Simulation summary

[HISS] N on O's site in amorphous InGaZnO4 of low density (5.24 g/cm³), at an O site originally bonded to Ga at 1.82 Å, In at 2.15 Å, In at 2.19 Å (remark: a learned potential made the glass; not checked against measurements, and a related check on crystals missed; a single hole may be bound too weakly; one site in one model): Ec − ε(+1/0) = 2.03 eV, Ec − ε(0/-1) = 0.57 eV, ε(+1/0) − Ev = 1.41 eV, ε(0/-1) − Ev = 2.87 eV
[RPBE//rev-vdW-DF2] CH₃Cl on δ-Ni₂Si(100), Ni-terminated, in the b < a < c axis setting (remark: the same calculation in rev-vdW-DF2 missed its lab check on binding energies): ΔG_ads (harmonic approximation, 200 °C, 10 Pa) = 0.86 eV, ΔG_ads (harmonic approximation, 300 °C, 10 Pa) = 1.08 eV, ΔG_ads (harmonic approximation, 400 °C, 10 Pa) = 1.29 eV
[RPA+rSE@PBEsol//r2SCAN+rVV10] InMe3 adsorbed on bare Si(100), with buckled dimers (p(2×2)), molecular adsorption, coverage 0.85 nm⁻² (remark: not checked against measurements; at best metastable, as a reacted form is lower in r2SCAN+rVV10): adsorption energy (negative if bound) = -0.68 eV
[r2SCAN+rVV10] hydroxylated (101) surface of α-cristobalite SiO₂, 4.9 OH nm⁻², all single silanols, reaction O-SiH2I* + NH3 → O-SiH2(NH2)* + HI (co-reactant's ligand exchange; following O-H* + SiH2I2 → O-SiH2I* + HI; the grafted Si is bonded to one O of the surface), A = 1.63 nm² per surface cell (remark: this method missed its lab check on barriers; a lower path may exist; the saddle covers only part of the step): forward reaction barrier from the adsorbed state = 0.58 eV, saddle-point energy relative to the separated reactants = -0.12 eV, reverse barrier height with respect to an intermediate = 0.54 eV, energetic span of the reaction path, desorption included (largest rise from any state to a later one) = 0.74 eV
[transition-state theory on r2SCAN+rVV10] W(110)-(2×1)-O (0.5 ML, threefold hollow sites), reaction HfCp(NMe2)3 → Hf(C5H5)(NMe2)2* + NMe2* (HfCp(NMe2)3 = (cyclopentadienyl)tris(dimethylamido)hafnium), supercell area 1.13 nm², p_gas = 10 Pa (remark: this method missed its lab check on sticking probabilities; crowded by its periodic images; no saddle was found): lg(rf / s⁻¹) per site, reverse reaction excluded, T = 250 °C = 4.1
[ωB97M-V//ωB97X-D3(BJ)] gas-phase dissociative ionization e⁻ + SnCl2(NEt2) → SnCl(NEt2)⁺ + Cl + 2 e⁻ (remark: not checked against measurements): thermochemical reaction threshold ΔE(0 K) = 9.88 eV
[B2GP-PLYP-D3(BJ)//ωB97X-D3(BJ)] loss of Cl⁻ from YOCl on gas-phase electron attachment to leave neutral YO (remark: not checked against measurements): thermochemical reaction threshold ΔE(0 K) = 1.16 eV
[r2SCAN ΔSCF] beta-silicon nitride, carbon-carbon pair (C_{N}–C_{Si}), charge -3, on the N site with 3 Si at 1.73 to 1.74 Å, atom: Si with 3 N at 1.72 to 1.75 Å and 1 C at 1.81 Å, 1.8 Å from the defect (remark: such values missed their lab check; the frozen core may make Si's shifts 10 to 20% too large): Si 2p core-level shift (CLS) referenced to the ideal bulk crystal = -2.16 eV, initial-state term of ΔEB(Si 2p) (defective minus perfect crystal) = -1.97 eV, final-state contribution to the Si 2p core-level shift relative to the perfect crystal = -0.19 eV
[r2SCAN] an O vacancy near the interface of nitrided SiO2 on the polar faces of 4H-SiC, 3.0 Å into the amorphous SiO2 from interface 1, the Si face, (0001), of 4H-SiC against nitrided SiO2, at a site bonded to 2 Si (remark: one site in one model; shallow levels aren't counted; a lower state of another sort isn't counted): equilibrium charge state for EF = E_VBM of 4H-SiC = 2 e, most stable charge state when EF lies at the CBM of 4H-SiC = 0.00 e
[PBEsol on HSE06 geometries] A-lanthana, oxygen vacancy (V_{O}), charge -2, spin 1, on the O site with 4 La at a mean 2.39 Å, about C3v symmetry, nucleus: La with 6 O at 2.37 to 2.85 Å, 3.75 Å from the atom with the most spin, mean of 3 alike: Voronoi atomic spin population ρ = 0.172 electrons
[r2SCAN] interstitial H in non-crystalline Ga-Zn oxide of metal ratio Ga:Zn = 1:5, charge -1, hydroxyl O bonded to Zn at 1.98, 2.02 and 2.06 Å, next O at 2.76 Å from H (remark: a learned potential made the glass; this method's wavenumbers just missed their lab check): O-H stretching mode frequency (harmonic) = 3628 cm-1, O–H bond distance = 0.970 angstrom, net Bader charge of H = 0.57 e
[r2SCAN] monoclinic HfO2 (P21/c), interstitial Ru, net spin 0 μB at charge 0 and 1 μB at charge -1, in a metastable form at charge 0 (remark: a lower electronic state was found; one charge is never the lowest (negative U); the host also self-traps holes; such energies were too low in their lab check): vertical PL energy, valence band hole captured by the defect at q = -1 = 2.05 eV
[HSE06 on r2SCAN geometries] amorphous In-Ga-Zn oxide (In:Ga:Zn = 1:1:4), In atom (neighbours O at 2.10, 2.11, 2.16, 2.24 and 2.25 Å; nearest metal Zn at 3.12 Å; 4.42 Å from the defect) at an O vacancy (charge +1; the missing O was bonded to 2 Ga and 2 Zn; nearest metals Ga at 1.8 Å, Ga at 1.9 Å, Zn at 2.5 Å, Zn at 2.7 Å and Zn at 3.3 Å) (remark: not checked against measurements; a learned potential made the glass; it may ionize in a larger cell; this method's Ga and In couplings were 30 to 70% too small in two measured radicals; the isotropic part lacks core polarization; this form is never the stable one in HSE06): ¹¹⁵In Fermi contact hyperfine coupling = 323 MHz, ¹¹⁵In hyperfine interaction along the principal axis of weakest coupling = 316 MHz, principal hyperfine parameter Aii of ¹¹⁵In (second largest in magnitude) = 316 MHz, strongest principal hyperfine coupling to the indium-115 nucleus = 336 MHz
[DD-r2SCAN] Si2N2O (Cmc21), vacancy of N, net spin 0 μB at charge -1 and 1 μB at charge -2 (remark: such values missed their lab check): emission FWHM at 0 K for hole capture in charge state -2 = 0.64 eV
[r2SCAN+rVV10] Hf₀.₅Zr₀.₅O₂, antipolar o-phase (Pbca), Si on 3.12% of cation sites, 1.56% of O sites vacant and uncompensated, 0 GPa, Zr₁₆Hf₁₅SiO₆₃ quasirandom supercell, single configuration (remark: not checked against measurements): short lattice constant of the pseudocubic cell = 4.999 angstrom, intermediate edge length of the pseudocubic cell = 5.050 angstrom, largest of the three pseudocubic cell lengths = 5.226 angstrom
[ωB97M-V//ωB97X-D3(BJ)] the gas-phase dissociative ionization e⁻ + Si(nPr)F3 → Si(nPr)F2⁺ + F + 2 e⁻ (remark: not checked against measurements): thermochemical reaction threshold ΔE(0 K) = 14.08 eV
[PBEsol with spin-orbit coupling] an α-In2Se3-type monolayer of In2S3 in its polar form, the polar form is taken with its fourfold metal below and sixfold above, doped by two symmetric gates, carriers at 300 K, atoms held fixed (remark: not checked against measurements; rough if the carriers fill a light pocket): EF − E_VBM at a hole doping of 10×10¹³ cm⁻² = -24 meV, EF − E_VBM at a hole doping of 3×10¹³ cm⁻² = 19 meV, EF − E_VBM at a hole doping of 1×10¹³ cm⁻² = 52 meV, EF relative to the CBM (ns = 1×10¹³ cm⁻²) = 87 meV, EF relative to the CBM (ns = 3×10¹³ cm⁻²) = 264 meV
[RPBE + transition-state theory with r2SCAN vibrations] nickel monoaluminide (NiAl) (No. 221), no deviation from stoichiometry (remark: the same calculation in r2SCAN missed its lab check on diffusion in compounds; a lower path may exist): activation energy for net-transport (not tracer) diffusion of Al at 300 °C = 2.86 eV, log₁₀ of the Al diffusivity for net mass transport (not the tracer diffusivity) in cm²/s at 100 °C = -39.6, log₁₀ of the Al diffusivity for net mass transport (not the tracer diffusivity) in cm²/s at 300 °C = -26.1, log₁₀ of the Al diffusivity for net mass transport (not the tracer diffusivity) in cm²/s at 400 °C = -22.4
[r2SCAN] a-GaZnO (Ga:Zn = 1:2), 12 non-hydroxyl O atoms (those within 4 Å of the defect) at interstitial H (charge +1; as a hydroxyl; nearest metals Zn at 2.3 Å, Zn at 2.4 Å, Ga at 2.5 Å, Zn at 2.5 Å and Zn at 2.6 Å) (remark: not checked against measurements; a learned potential made the glass; without the cell's charged background, about 0.2 eV higher per unit of positive charge): average initial-state O 1s BE shift vs. the same atoms in the defect-free cell = 0.07 eV
[rev-vdW-DF2//r2SCAN+rVV10] bare copper(111), p-toluidine adsorbed, A = 0.88 nm² per cell (remark: this method missed its lab check on desorption): energy of molecular adsorption, with negative values meaning bound = -0.98 eV
[ωB97M-V//r2SCAN+rVV10 with a CCSD(T) cluster correction] H-covered Si(001)-2×1, reaction Ge2H6(g) + H* → GeH3* + GeH4(g) (exchange with a surface group; the molecule's Ge atom gives one of its own H atoms to the leaving group, and takes the surface's) at a surface Ge atom next to Ge, A = 2.36 nm² per surface cell (remark: not checked against measurements): adsorption energy of the reactant before it reacts (negative values mean binding) = -0.49 eV, E(separated products) − E(separated reactants) = -0.31 eV, reaction energy from separated reactants to adsorbed products, before desorption = -0.60 eV, energy of desorption of the gaseous product = 0.29 eV
[ωB97M-V//ωB97X-D3(BJ)] the gas-phase dissociative ionization e⁻ + GaH2F → GaHF + H⁺ + 2 e⁻ (remark: not checked against measurements): thermochemical reaction threshold ΔE(0 K) = 16.77 eV
[optB88-vdW on rev-vdW-DF2 geometries] bare Mo(110), ordered monolayer of the thiol C12H26S (R-SH → RS* + ½ H2, R = dodecyl) (remark: not checked against measurements; a small difference, which magnifies errors): differential reaction energy per molecule from 3.58 to 4.09 molecules/nm² (negative = favorable) = -3.5 eV, differential reaction energy per molecule from 4.09 to 4.77 molecules/nm² (negative = favorable) = -3.8 eV
[ωB97M-V//ωB97X-D3(BJ)] gas-phase dissociation SiPhF3⁻ → SiPhF2⁻ + F (remark: not checked against measurements; the ion is at best metastable; a dipole-bound anion wouldn't show in this basis): D(0 K) = 4.99 eV